DFT results

Q: What does DFT (PBEsol) give for Sr3PBr3 [Pm-3m, no. 221]?
A: The lowest q = 0 optical phonon frequency ν_opt (minus sign if imaginary) is 27.53 1/cm, the average ε∞ is 4.904, the orientationally averaged refractive index in the long-wavelength limit is 2.214 and the birefringence n∥ − n⊥ relative to the optic axis is 0.000.

Task: estimate the SevenNet-0 (machine-learned potential) result for Nb11Os [Immm, no. 71].
Answer: lowest q = 0 optical phonon frequency ν_opt (minus sign if imaginary) 55.39 1/cm

Q: What does PET-OMat-S (machine-learned potential) give for L12 Fe3Ga (+4.5% shear strain between [001] and [110])?
A: The lowest q = 0 optical phonon frequency ν_opt (minus sign if imaginary) is 180.1 1/cm.

Task: estimate the r2SCAN meta-GGA result for TiVC2 [R-3m, no. 166].
Answer: lowest q = 0 optical phonon frequency ν_opt (minus sign if imaginary) 218.8 1/cm, phonon contribution to the basal-plane electrical resistivity at 300 K 29.83 μΩ·cm, e-ph resistivity at 300 K (I ∥ c) 25.78 μΩ·cm, electron-phonon mass enhancement parameter λ 0.580 and electron mean free path (EMFP) at 300 K 3.964 nm